Calculated properties

compound & symmetry & theory & result \\
\hline
Mo4N15Ti12 & No. 42 & r2SCAN & crystal density 6.39 g/cc; formation energy ΔEcp relative to the most competing phases 36 meV per atom; cohesive energy of the solid 6.43 eV atom⁻¹; N(EF) 0.44 per eV per atom \\
C2Nb2Zr & No. 71 & r2SCAN & crystal density 7.06 g/cc; formation energy ΔEcp relative to the most competing phases 14 meV per atom; cohesive energy of the solid 7.50 eV atom⁻¹; N(EF) 0.29 per eV per atom \\
Ir2PtTi2Zn & No. 12 & r2SCAN & crystal density 14.03 g/cc; formation energy ΔEcp relative to the most competing phases 16 meV per atom; cohesive energy of the solid 6.00 eV atom⁻¹; N(EF) 0.28 per eV per atom \\
AgGaTe3Zn & No. 8 & r²SCAN+rVV10 & crystal density 5.87 g/cc; formation energy ΔEcp relative to the most competing phases 17 meV per atom; cohesive energy of the solid 2.93 eV atom⁻¹ \\
Ni4P2Zr & No. 136 & r2SCAN & crystal density 7.64 g/cc; formation energy ΔEcp relative to the most competing phases -20 meV per atom; cohesive energy of the solid 5.29 eV atom⁻¹; N(EF) 0.82 per eV per atom \\
Se2Ta5 & No. 139 & r²SCAN+D4 & crystal density 13.27 g/cc; formation energy ΔEcp relative to the most competing phases 1 meV per atom; N(EF) 0.62 per eV per atom \\
Ac3Pd12ThS16 & Fm-3 & r2SCAN & crystal density 7.06 g/cc; formation energy ΔEcp relative to the most competing phases -7 meV per atom; cohesive energy of the solid 4.65 eV atom⁻¹; N(EF) 0.34 per eV per atom \\
Cu5Ni7 & No. 173 & r2SCAN & crystal density 9.27 g/cc; formation energy ΔEcp relative to the most competing phases 41 meV per atom; cohesive energy of the solid 4.30 eV atom⁻¹; N(EF) 0.81 per eV per atom \\